formula; space group; theory; result
YMgRh4; F-43m, No. 216; r2SCAN; "Y 4d orbital occupancy per atom 2.1; occupied Y 4d band centre relative to E_F -2.48 eV; Rh 4d orbital occupancy per atom 8.3; occupied Rh 4d band centre relative to E_F -2.51 eV"
La3Ni3Ga; Cmcm, No. 63; r2SCAN; "Im ε_inter at ħω = 0.5 eV 90; Im ε_inter at ħω = 0.75 eV 63; Im ε_inter at ħω = 1 eV 47; Im ε_inter at ħω = 1.25 eV 33; Im ε_inter at ħω = 1.5 eV 26; Im ε_inter at ħω = 2 eV 21"
RaCeCl4; C2/c, No. 15; r²SCAN+U; E_form -2.7 eV atom⁻¹
Li2HgSnSe4; I-42m, No. 121; r²SCAN+rVV10 shifted to the HSE06 gap; "n(0) 2.53; high-frequency dielectric constant 6.38; index of refraction n for 589 nm light 2.87; optical anisotropy Δn in the long-wavelength limit 0.026; birefringence Δn at 589 nm 0.010; direct absorption edge (α = 1 μm⁻¹) 1.82 eV"